DFT results

r2SCAN+rVV10//rev-vdW-DF2 gives Si-terminated Mo3Si(110) with an adlayer of PF3 (periodic surface cell of 1.35 square nanometres) (remark: not checked against measurements) a ΔE_ads per adsorbate (mean, 0.7 nm^-2, negative = exothermic) of -1.68 eV, a ΔE_ads per adsorbate (mean, 1.5 nm^-2, negative = exothermic) of -1.68 eV, a ΔE_ads per adsorbate (mean, 2.2 nm^-2, negative = exothermic) of -1.68 eV, a ΔE_ads per adsorbate (mean, 3.0 nm^-2, negative = exothermic) of -1.66 eV, a ΔE_ads per adsorbate (mean, 3.7 nm^-2, negative = exothermic) of -1.62 eV and a ΔE_ads per adsorbate (mean, 4.4 nm^-2, negative = exothermic) of -1.57 eV.